Calculated properties

compound & case & theory & remark & result \\
\hline
Si(111) with a full monolayer of atomic H in atop positions & ordered monolayer of the alkene C14H25F3 (Si-H* + R-CH=CH2 → Si-CH2CH2R*, R = 12,12,12-trifluorododecyl) & rev-vdW-DF2 & this kind of calculation missed its lab check & surface density that minimises the energy per molecule, of the two values 3.13 and 3.91 3.91 molecules/nm² \\
bare RuAl(110) surface & surface Ru atom (bonded to H, 6 Al and 4 Ru, and to C of the adsorbate; 0.1 Å above the adsorbate-free surface's top heavy atom) beside reacted SiMe3(OMe) (split into C3H9OSi (on Al and Ru) and CH3 (on Al and Ru)), coverage 1.00 per nm² & PBEsol ΔSCF on r2SCAN+rVV10 geometries & its lab check passed, but had no case like this; its calibration, in a metal, may not carry over; other products may be lower & ruthenium 3d5/2 electron binding energy below the Fermi level after calibration against a single experimental peak 278.78 eV \\